LiFeO6Cl (space group P312) / TM / cell volume per atom 9.5 Å³/atom
ZnF2 (space group R-3m, no. 166) / RPA@r2SCAN (remark: doubtful: it includes the strain energy of another functional's geometry) / formation enthalpy -2.47 eV per atom [experiment: ZnF2 (P42/mnm): formation enthalpy = -736.4 kJ/mol, or -2.544 eV/atom (298 K)]
BeZnS2 (space group P-4m2, no. 115) / DFT-PBEsol / elastic modulus C13 67.87 GPa / elastic modulus C33 133.7 GPa / elastic modulus C44 61.04 GPa / Poisson's ratio νH in the Hill approximation 0.275 / isotropic aggregate VP 6.573 km s⁻¹ / S-wave velocity of the polycrystalline material 3.663 km s⁻¹
Y2CoNiB2N2 (space group P-4m2) / MACE-MPA-0 (machine-learned potential) / formation enthalpy -1.13 eV per atom